PET-OMat-S (machine-learned potential) run on MgY2N in P63/mmc finished: lowest optical phonon at the zone centre (negative if imaginary) = 26.02 cm⁻¹
WC run on rhombohedral LaFeCo₂ in R3̄m finished: net moment = 0.93 μB per atom
r²SCAN+D3(BJ) run on rhombohedral magnesium iodide (MgI₂) in R3̄m (remark: without LO-TO splitting) finished: top optical phonon = 265 cm⁻¹
HISS run on chalcopyrite zinc silicon nitride finished: calculated band gap = 5.29 eV